Simulation summary

- orthorhombic zinc silicon nitride: PBEsol+D3 calculated band gap 3.16 eV
- MoTaSSe$_3$ (#156), neutral Se antisite on the S site (Se$_\text{S}$), 24-atom cell, from the pure elements: optB88-vdW (remark: doubtful: it includes the strain energy of another functional's geometry) formation energy 0.86 eV
- SnCSi$_6$ (#160), C-site Al (Al$_\text{C}$), 1 in 4: GGA-PBE lattice constant a 7.638 Å, lattice constant c 9.447 Å, mean distance from the doped site to its 4 nearest neighbours 2.539 Å, change in volume per atom 4.307 %
- CsCNS (#62), S-site Sb (Sb$_\text{S}$), 25% Sb: r²SCAN lattice constant a 8.139 Å, lattice constant b 6.412 Å, lattice constant c 8.697 Å, mean distance from the doped site to its nearest neighbour 2.076 Å, change in volume per atom 6.221 %